Within harmonic transition-state theory on RPBE//rev-vdW-DF2, CH2OH* dissociation to CHOH* + H* at the (110) surface of molybdenum is found to have a log₁₀ of the forward rate constant kf (s⁻¹) at 200 °C of 7.0, a log₁₀ of the forward rate constant kf (s⁻¹) at 300 °C of 8.1, a log₁₀ of the forward rate constant kf (s⁻¹) at 400 °C of 8.8 and a log10 of the site-normalized backward rate constant in s⁻¹ at unit coverages, 300 °C of 5.8.
the splitting of CHCHCCHCH* into CHCHC* and C2H2* on the NiSi2(111) surface with silicon as the outermost layer was studied in harmonic transition-state theory on optB88-vdW//rev-vdW-DF2 (remark: the same calculation in rev-vdW-DF2 missed its lab check on barriers), where its log₁₀ of the forward rate constant kf (s⁻¹) at 200 °C equals -4.9, its log₁₀ of the forward rate constant kf (s⁻¹) at 300 °C equals -1.7, its log₁₀ of the forward rate constant kf (s⁻¹) at 400 °C equals 0.5 and its log10 of the site-normalized backward rate constant in s⁻¹ at unit coverages, 300 °C equals 6.0.
Within harmonic transition-state theory on RPBE//rev-vdW-DF2, CH3CH2NHCH3* dissociation to CH3CHNHCH3* + H* at the (111) surface of iridium is found to have a log₁₀ of the forward rate constant kf (s⁻¹) at 200 °C of 5.4, a log₁₀ of the forward rate constant kf (s⁻¹) at 300 °C of 6.7, a log₁₀ of the forward rate constant kf (s⁻¹) at 400 °C of 7.7, a log10 of the site-normalized backward rate constant in s⁻¹ at unit coverages, 300 °C of 4.4 and a log10 of the reactive sticking coefficient at 300 °C of -8.5.
CH3NH2* dissociation to CH2NH2* + H* at the (111) surface of copper was studied in harmonic transition-state theory on rev-vdW-DF2 (remark: this method missed its lab check on barriers), where its log₁₀ of the forward rate constant kf (s⁻¹) at 200 °C equals -0.8, its log₁₀ of the forward rate constant kf (s⁻¹) at 300 °C equals 1.6, its log₁₀ of the forward rate constant kf (s⁻¹) at 400 °C equals 3.4, its log10 of the site-normalized backward rate constant in s⁻¹ at unit coverages, 300 °C equals 8.9 and its log10 of the reactive sticking coefficient at 300 °C equals -8.0.